First-principles data

1. tetragonal YMnAu4 (space group P4/mmm, No. 123): GGA-PBEsol calculated band gap 0.00 eV
2. PbBi2Po4 (space group R-3m), sheet, 1 layer: LDA calculated band gap 0.39 eV
3. A15 Cr3Ru: GGA-PBEsol calculated band gap 0.00 eV [measured: band gap = 0 eV (Cr3Si type, a metal, no gap)]
4. orthorhombic ScHf2NiCu2Al3 (010) (space group Amm2, No. 38), film 22.3 angstroms in thickness: HSE calculated band gap 0.00 eV
5. tetragonal MnCu3Al4 (110) (space group P4/mmm, No. 123), film 10.3 angstroms in thickness: HSE calculated band gap 0.00 eV
6. monoclinic In3GaAl2Te6 (space group Cm, No. 8): r2SCAN+D3(BJ) calculated band gap 1.40 eV
7. NbWMo4 (space group Cmm2), (100) surface, 4.7 Å film: mBEEF calculated band gap 0.00 eV
8. In4NP3 (space group P3m1), (11-20) surface, 8.0 Å film: HSE calculated band gap 1.57 eV
9. monoclinic Ba2PdPH (100) (space group P21/m, No. 11), film 13.0 angstroms in thickness: N12-SX calculated band gap 0.48 eV
10. tetragonal YFePdSi2 (100) (space group I-4m2, No. 119), film 11.8 angstroms in thickness: HSE calculated band gap 0.00 eV
11. monoclinic Al2TaNbO8 (space group P2, No. 3): r2SCANh calculated band gap 4.63 eV
12. hexagonal BaPtTe (11-20) (space group P63/mmc, No. 194), film 6.9 angstroms in thickness: HSE12 calculated band gap 1.30 eV
13. tetragonal K5HBr4 (space group I4/mmm, No. 139): HSE calculated band gap 4.17 eV
14. orthorhombic RbHg2InTe4 (010) (space group I222, No. 23), film 13.2 angstroms in thickness: HISS+SOC calculated band gap 2.49 eV
15. hexagonal Pd6Ge2As (space group P-62m, No. 189): HSE03 calculated band gap 0.00 eV
16. tetragonal K3NiO2 (100) (space group P42/mnm, No. 136), film 9.0 angstroms in thickness: HSE calculated band gap 1.26 eV
17. monoclinic Rb2Na2Cu2SbP (space group Pm, No. 6): HSE calculated band gap 0.86 eV
18. trigonal CoSeS (space group P3m1, No. 156), sheet, layer count 3: HSE calculated band gap 0.00 eV
19. cubic MgIr2In (110) (space group Fm-3m, No. 225), film 11.1 angstroms in thickness: HSE calculated band gap 0.00 eV
20. tetragonal Na3TaS4 (sodium tetrathiotantalate) (space group I-42m, No. 121), (100) facet, film 6.2 angstroms in thickness: r²SCAN calculated band gap 3.06 eV
21. Co3Sn4 (space group R-3m), (10-11) surface, 10.3 Å film: r²SCAN calculated band gap 0.00 eV
22. tetragonal Zr2AuAg (100) (space group I4/mmm, No. 139), film 4.2 angstroms in thickness: HSE calculated band gap 0.00 eV
23. hexagonal CsMo3S3 (10-10) (space group P63/m, No. 176), film 8.0 angstroms in thickness: SCAN+rVV10 calculated band gap 0.00 eV
24. tetragonal RhPdZnGa (space group P4mm, No. 99): GGA-PBEsol calculated band gap 0.00 eV